First-principles data

With transition-state theory with Eckart tunneling on ωB97M-V//ωB97X-D3(BJ), we obtain for the gas-phase reaction HfI4 + SiF(OSiH3)3 → HfFI3 + SiI(OSiH3)3 (second reactant: a molecular model of a fluoride; surface modeled: silica) (remark: not checked against measurements; another of the model's groups binds in the highest saddle, which may lie too low) a log10 of the reaction probability per collision (100 °C, high-pressure limit) of -13.5, a log10 of the reaction probability per collision (200 °C, high-pressure limit) of -12.2, a log10 of the reaction probability per collision (300 °C, high-pressure limit) of -11.2 and a log10 of the reaction probability per collision (400 °C, high-pressure limit) of -10.5.
Calculations on the reaction AsH3 → AsH2* + H* on bare (100)-oriented Si0.5Ge0.5 surface reconstructed into a p(2×2) pattern of tilted dimers (supercell area of 1.22 nm²) with r2SCAN+rVV10 (remark: not checked against measurements; one random arrangement of the alloy) yield a reaction energy (from the separated reactants to the adsorbed products) of -1.79 eV.
Calculations on Pt in an interstitial position in alpha-quartz SiO2 (space group P3_221) (at the chemical-potential limit giving the lowest formation energy, Δμ(Pt) = 0 eV (elemental reference)) with r2SCAN with HSE06 band edges (remark: a lower state may be missing; not checked against measurements) yield a formation energy with Fermi level at valence band top (charge +1) of 1.39 eV, a formation energy with Fermi level at valence band top (charge 0) of 4.84 eV, a formation energy with Fermi level at valence band top (charge -1) of 11.22 eV, a formation energy with Fermi level at valence band top (charge -2) of 17.16 eV and a formation energy with Fermi level in mid gap of 4.84 eV.
Calculations on a defect pair of W on the Hf site and H in an interstitial position in monoclinic HfO2 (space group P2_1/c) (minimum-energy configuration at every charge state) with r2SCAN (remark: the supercell may bias an open shell's anisotropy; not checked against measurements) yield a slope of the formation energy with tensile biaxial strain in the (001) plane (charge -1, Fermi level at the valence band top) of -84 meV/% and a slope of the formation energy with tensile strain under uniaxial stress along [100] (charge -1, Fermi level at the valence band top) of -81 meV/%.
With PBE0-D3(BJ)/SMD//B3LYP-D4, we obtain for the reaction in water of the HF2⁻ anion with the silicon nitride model compound Si(NH2)F2-N(SiH3)2 to break the Si–N bond (3 added explicit waters, c(etchant) = 1 mol/L, along the associative path) (remark: this method missed its lab check; probably overstates the barrier, as another protonated group would leave first; ωB97M-V's Si-N barriers are far below those from measured etch rates) a Gibbs energy barrier at 25 °C (largest rise from the reactants or any minimum reached first, even off the path) of 64.5 kJ/mol and a log10 of the Eyring rate per bond in s⁻¹ (25 °C, 1 mol/L of etchant) of 1.5.
With r2SCAN-D4//ωB97X-D3(BJ), we obtain for gaseous RuCpMe (name: (cyclopentadienyl)(methyl)ruthenium) (remark: not checked against measurements; an electronic state is unsure) a vertical electron affinity of 0.28 eV.
With ωB97M-V/SMD//B3LYP-D4, we obtain for the second transition state in the aqueous cleavage of the Ge-O bond of Ge(OH)3-OSiH3 (a cluster model of SiGe's oxide) by water (3 further explicit waters, in pure water, associative path; at this point: 2 H transfers) a Ge-O Wiberg bond order (bond to the leaving group) of 0.57, an intrinsic atomic orbital charge on the central Ge of 1.72 e and an intrinsic atomic orbital charge on the leaving O of -1.02 e.
With r2SCAN+rVV10, we obtain for one W atom on substrate-free graphene with a complex of one C vacancy and 3 N substitutionals on its rim sites (adsorption site, 71-atom periodic sheet) a work function (on the atom's side) of 3.92 eV.
With r2SCAN+rVV10 on rescaled rev-vdW-DF2 geometries, we obtain for inward hopping of C at the Pd (100) facet (1.6 C atoms/nm², from the lowest-energy site within 2.15 Å below the surface to the lowest-energy site at a depth of 2.15–4.3 Å) an overall barrier (without zero-point energy) of 1.32 eV.
With r2SCAN with semicore states, we obtain for the 28 Ga atoms in amorphous In-Ga-Zn oxide (In:Ga:Zn = 2:2:1) (defect-free, quenched sample 5) (remark: such values missed their lab check; a learned potential made the glass) a mean size of the quadrupole coupling C_Q of ⁷¹Ga (over all) of 17.0 MHz, a mean size of the quadrupole coupling C_Q of ⁷¹Ga (over the 14 bonded to 4 O) of 18.4 MHz and a mean size of the quadrupole coupling C_Q of ⁷¹Ga (over the 12 bonded to 5 O) of 14.3 MHz.
Calculations on the gas-phase dissociative ionization e⁻ + Ni(acac)2 → Ni(acac) + acac⁺ (rearranged) + 2 e⁻ (acac: acetylacetonato) with PBE0-D3(BJ)//ωB97X-D3(BJ) (remark: not checked against measurements; a ground state's spin is unsure) yield a thermochemical threshold energy at 0 K of 12.11 eV.
With PBEsol on r2SCAN+rVV10 geometries, we obtain for perovskite SrTiO3 with 4 Ba for Sr in 8 formula units (one quasi-random cell, (110) film at +2% biaxial strain, space group Cc, pseudocubic axes a ≤ b) (remark: not checked against measurements; for one orientation of the dopants) a mean Born effective charge of Ti along a of 6.41 e, a mean Born effective charge of Ti along b of 6.41 e, a mean Born effective charge of Ti along c of 5.87 e, a mean Born effective charge of O along a of -3.02 e, a mean Born effective charge of O along b of -3.02 e and a mean Born effective charge of O along c of -2.86 e.
Calculations on dissociative ionization of gaseous MoF2Cl3 into MoFCl3 + F⁺ + 2 e⁻ by electron impact with CCSD(T)//ωB97X-D3(BJ) (remark: not checked against measurements; some of this molecule's thresholds have a large triples correction) yield a thermochemical threshold energy at 0 K of 20.85 eV.
With rev-vdW-DF2, we obtain for the loss of one F atom from adsorbed CF3C(O)CHC(CF)O to the Ru(0001) surface, leaving CC(O)CHC(CF3)O* and F* a C-F distance in the transition state (breaking bond) of 1.92 Å, a magnitude of the transition state's imaginary frequency (rigid slab) of 263 cm-1, a net Bader charge on the adsorbate in the transition state of -1.86 e and a zero-point correction to the forward barrier of -0.05 eV.
With rev-vdW-DF2, we obtain for TiCl4 on clean Mo(110) (molecularly adsorbed at 0.89 per nm²) (remark: the same calculation in r2SCAN+rVV10 missed its lab check; partly dissociated, with a bond stretched by over 18%; at best metastable, as a reacted form is lower in r2SCAN+rVV10) an adsorption energy (negative if bound) of -3.58 eV.
Calculations on the gas-phase reaction Nb(NEtMe)5 → NbH(NEtMe)4 + MeN=CHMe with PBE0-D3(BJ) yield a magnitude of the transition state's imaginary frequency of 224 cm-1, a C-H distance in the transition state (breaking bond) of 1.869 Å, a Nb-N distance in the transition state (breaking bond) of 2.467 Å and a Nb-H distance in the transition state (forming bond) of 1.844 Å.